At the GGA-PBE level, an As substitutional on Zn (AsZn) in Mg<sub>2</sub>ZnSSe<sub>2</sub> in #119 (11.1% As substitution) shows a total spin magnetic moment of the cell of 0.926 μB and a maximum site-projected spin moment of 0.283 μB. According to GGA-PBE, a (100)-oriented BaCuNiAs<sub>2</sub> surface in #119 (8.4 Å thin film) has a mean nearest-neighbor separation of 2.548 Å, a z<sub>max</sub> − z<sub>min</sub> of the slab's atomic positions of 6.840 Å and a closest atom–atom distance of 2.310 Å. According to PET-OMat-S (machine-learned potential), Ni2PAsS2 in P21 (remark: without LO-TO splitting) has a top zone-centre optical mode of 386 cm-1. At the GGA-PBEsol level, Sn substituting for Cd in Pt2CdZn in P4/mmm (1 in 8) shows a lattice parameter along the a axis of 2.909 Å, a c-axis lattice parameter of 7.267 Å, a mean dopant–neighbour distance over the 12 closest atoms of 2.882 Å and a relative change in volume per atom of 0.321 %. According to optB88-vdW, a neutral Al vacancy defect (VAl) in Th<sub>2</sub>AlH<sub>4</sub> in #140 (periodic cell with 42 atoms) has a density of states within about 0.4 eV of the Fermi energy of 0.375 states/eV per atom. According to r2SCAN+D3(BJ), a (100)-oriented slab of Hf<sub>2</sub>Pd (≈8-Å-thick layer) has a density of states within about 0.2 eV of the Fermi energy of 0.674 states/eV per atom. According to r²SCAN, a (0001)-oriented α-quartz SiO<sub>2</sub> surface (9.1 Å thin film) has an IP of 8.7 eV. In experiments on SiO2 (amorphous), the ionisation energy is 9.4 eV. According to DFT-LDA, In2AlGaTe4 in P3m1 (remark: doubtful: the gap is so narrow that the bands may be inverted) has a hole conductivity effective mass (directional harmonic mean) of 0.162 mₑ. According to GGA-PBEsol, the (0001) surface of Mg in R-3m (5.2 Å film) has a mean nearest-neighbor separation of 3.166 Å, a z<sub>max</sub> − z<sub>min</sub> of the slab's atomic positions of 2.658 Å and a closest atom–atom distance of 3.166 Å. According to HSE06@PBE, a (010)-oriented ordered Ba<sub>0.5</sub>Sr<sub>0.5</sub>FI surface in #11 (4.6 Å thin film) has a calculated energy band gap of 5.4 eV. At the r²SCAN level, Mn substituting for Sc (site 2 of 2) in Sc2Au2SnGe in P-4m2 (1 in 8) (remark: doubtful: the moment doesn't fit the electron count, so bands are partly filled on this k-mesh) shows a total spin magnetic moment of the cell of 4.222 μB and a maximum site-projected spin moment of 4.285 μB. According to PBE+D3(BJ), a neutral Mg vacancy defect (VMg) in CdI2-type MgI<sub>2</sub> (periodic cell with 27 atoms) has an average outward breathing displacement of the defect's nearest neighbours of 0.040 Å and a max. displacement of host atoms of 0.042 Å. According to vdW-DF2, SnPbSeTe in #119 (remark: doubtful: it includes the strain energy of another functional's geometry) has an E<sub>f</sub> of -0.3 eV atom⁻¹. At the GGA-PBEsol level, NaLi<sub>2</sub>TlTe<sub>3</sub> in #123 shows a V/N of 32 Å3/atom. At the RPBE level, a freestanding sheet of HfZrTiSe<sub>6</sub> in #146 (layer count 1) (remark: doubtful: the gap is so narrow that the bands may be crossed or inverted) shows a calculated minimum direct energy gap of 0.622 eV. According to GGA-PBEsol, NaCl-type NaBr has a mean electronic dielectric constant ε<sub>∞</sub> of 2.942, a direction-averaged n(0) of 1.715 and an optical anisotropy Δn (n<sub>e</sub> − n<sub>o</sub>) of 0.000. In the lab, it shows an electronic permittivity of 2.64 (square of refractive index) and a refractive index of 1.64 (single crystal, at 589.3 nm). At the GGA-PBEsol level, a (001)-oriented cubic TaC surface (13.3 Å thin film) shows a mean nearest-neighbor separation of 2.167 Å, a z<sub>max</sub> − z<sub>min</sub> of the slab's atomic positions of 11.23 Å and a closest atom–atom distance of 2.069 Å. At the GGA-PBE level, Mg2LiNi3In2 in P-4m2 shows an E<sub>f</sub> of -0.2 eV atom⁻¹. According to GGA-PBE, a (110)-oriented ordered Sc<sub>0.5</sub>Al<sub>0.5</sub>N surface in #123 (10.7 Å thin film) has an electron affinity (EA) of 2.4 eV. According to r2SCAN+D3(BJ), β-MgCl2 in P-3m1 (under +1% of biaxial strain in the (0001) plane) has a calculated largest energy gap near the Fermi level of 6.108 eV and a calculated gap between the highest occupied and lowest unoccupied levels of 6.108 eV. In the lab, unstrained MgCl2 (R-3m) shows a band gap of 9.2 eV. According to DFT-LDA, CuSn<sub>5</sub>O<sub>6</sub> in #99 has a density of states within about 0.4 eV of the Fermi energy of 0.141 states/eV per atom. At the MACE-MPA-0 (machine-learned potential) level, a (010)-oriented ordered LiGa<sub>0.5</sub>Al<sub>0.5</sub>O<sub>2</sub> surface in #12 (7.1 Å thin film) shows an E<sub>surf</sub> of 1.6 J/m2. At the r²SCAN level, a (100)-oriented slab of VO<sub>2</sub> (roughly 11 Å in thickness, outermost O sites occupied by Se) shows a magnetic moment per atom of 0.4 Bohr magnetons per atom. At the HSE level, Mg4AsBr4Cl in P-6 shows a calculated energy band gap of 2.8 eV.